First-principles data

Cu4Ba4TeSSe4 (space group P-1, #2)
functional: PET-OMat-S+D3(BJ) (machine-learned potential)
remark: doubtful: the cell and its end members may not have kept one structure
enthalpy of mixing ΔH$_{mix}$ from the C2/m end members Ba$_2$Cu$_2$SSe$_2$ and Ba$_2$Cu$_2$TeSe$_2$: 12.98 meV per atom